DFT results

TiAl2 (No. 65), antisite mixing between the sublattices, LRO parameter 0.74, ordered = 1, random = 0, no phonons, orientation-averaged | r2SCAN + Kubo-Greenwood on PBEsol geometries (remark: not checked against measurements; run without spin, though such a defect may be magnetic) | residual resistivity: 145 μΩ cm
TiSi2 (Cmcm), antisite disorder, long-range order parameter 0.91, where 1 is ordered and 0 random, atoms at rest, averaged over directions | r2SCAN + Kubo-Greenwood on PBEsol geometries (remark: not checked against measurements) | residual resistivity: 133 μΩ cm
VSi2 (No. 180), random vacancies on the V sublattice, c = 5.8/100 per lattice site, or 17% relative to V sites only, static ions, directional average | LDA + Kubo-Greenwood on PBEsol geometries (remark: not checked against measurements; the host has few or slow carriers, so it may be off severalfold) | residual resistivity: 220 μΩ cm | residual resistivity per defect concentration: 38 μΩ cm per % of sites
a-Ta36Al24N40, quenched from the melt, no thermal motion | LDA + Kubo-Greenwood on PBEsol geometries (remark: the same calculation in r2SCAN missed its lab check on glasses; the true value may be far higher, owing to localization; a learned potential made the glass) | residual resistivity: 343 μΩ cm
Cu (Fm-3m), randomly placed interstitial C atoms, 5.8 per 100 lattice sites, atoms at rest, averaged over directions | LDA + Kubo-Greenwood on PBEsol geometries (remark: not checked against measurements) | residual resistivity: 44.4 μΩ cm | residual resistivity per defect concentration: 7.7 μΩ cm per % of sites
AlOs (No. 221), antisite mixing between the sublattices, LRO parameter 0.00, ordered = 1, random = 0, no phonons, orientation-averaged | LDA + Kubo-Greenwood on PBEsol geometries (remark: not checked against measurements; run without spin, though such a defect may be magnetic; the lattice partly rebuilt itself on relaxing; a cell changed shape, which a film might not allow) | residual resistivity: 191 μΩ cm
amorphous Ti54B36N10, melt-quenched, atoms at rest | r2SCAN + Kubo-Greenwood on PBEsol geometries (remark: this method missed its lab check on glasses; some light atoms bonded to each other; a learned potential made the glass) | residual resistivity: 218 μΩ cm
CaSi (No. 63), randomly located calcium vacancy defects (V_Ca), c = 6.2/100 per lattice site, or 12% relative to Ca sites only, static ions, directional average | r2SCAN + Kubo-Greenwood on PBEsol geometries (remark: not checked against measurements; the host has few or slow carriers, so it may be off severalfold) | residual resistivity: 226 μΩ cm | residual resistivity per defect concentration: 36 μΩ cm per % of sites
Al2Cu (No. 140), randomly distributed O interstitials, concentration of 2.9 per 100 host sites, no thermal vibrations, isotropic average | LDA + Kubo-Greenwood on PBEsol geometries (remark: not checked against measurements) | residual resistivity: 21.3 μΩ cm | residual resistivity per defect concentration: 7.5 μΩ cm per % of sites
ScAl3 (No. 221), randomly distributed H interstitials, 5.8 defects per 100 lattice sites, starting position selected by DFT screening, no phonons, orientationally averaged | LDA + Kubo-Greenwood on PBEsol geometries (remark: not checked against measurements; the extrapolation to zero broadening is over 20% unsure; the interstitials may not be on their most stable site; another site could change it twofold or more) | residual resistivity: 10.0 μΩ cm | residual resistivity per defect concentration: 1.7 μΩ cm per % of sites
amorphous Ru30Al45O25, melt-quenched, atoms at rest | LDA + Kubo-Greenwood on PBEsol geometries (remark: the same calculation in r2SCAN missed its lab check on glasses; the true value may be far higher, owing to localization; its elements have begun to separate, so it may depend on the cell's size; a learned potential made the glass) | residual resistivity: 403 μΩ cm
AlIr (No. 221), randomly distributed O interstitials, concentration of 11.8 per 100 host sites, no thermal vibrations, isotropic average | LDA + Kubo-Greenwood on PBEsol geometries (remark: not checked against measurements; spin-orbit coupling, which is left out, would probably raise it; a cell changed shape, which a film might not allow; not fully relaxed) | residual resistivity: 221 μΩ cm | residual resistivity per defect concentration: 19 μΩ cm per % of sites